Computed values

According to DFT (r2SCAN), Ga_Mg-doped MgZnO2 (Pmc21) at 12.5% site fraction, 2.6×10²¹ Ga/cm³ (ordered alloy, periodic array of neutral dopants, at the undoped r2SCAN lattice, site symmetry m) (remark: not checked against measurements) has a mean nearest-neighbour distance of gallium of 1.887 Å, a shortest nearest-neighbour bond length at the gallium atom of 1.883 Å, a maximum Ga–ligand bond length of 1.891 Å, a displacement Δr of Ga relative to the host lattice site of 0.02 Å and a mean nearest-neighbour distance at the substitution site in the pristine host of 1.964 Å.